{"formula": "monoclinic HfO2", "sg": "P21/c", "case": "La on Hf's site next to interstitial Li, in its lowest form at each charge", "xc": "r2SCAN", "remark": "not checked against measurements", "relaxation volume in charge state 0 [Å3]": 18.7, "slope of the defect formation energy versus biaxial strain in the (001) plane (tensile positive) for charge state 0 [meV/%]": -288, "formation energy change per unit tensile strain under [100] uniaxial stress, defect charge 0 [meV/%]": -124}
{"formula": "4H-SiC", "sg": "P6_3mc, #186", "case": "B–Al defect pair (B(Si)–Al(Si)), ground-state structure at each charge state q", "xc": "HSE06", "remark": "not checked against measurements", "Ω_rel for q = -1 with EF at the valence-band maximum [Å3]": 0.2, "Ω_rel for q = -1 with EF at the conduction-band minimum [Å3]": -0.2, "slope of defect formation energy vs. (001) biaxial tensile strain, charge state -1, Fermi level at VBM [meV/%]": 3, "dE_f/dε for uniaxial stress ∥ [100] (ε > 0 in tension, q = -1, EF = E_VBM, min. over orientations) [meV/%]": -15, "max. dE_f/dε over orientations (uniaxial stress ∥ [100], tensile ε > 0, q = -1, EF = E_VBM) [meV/%]": 34}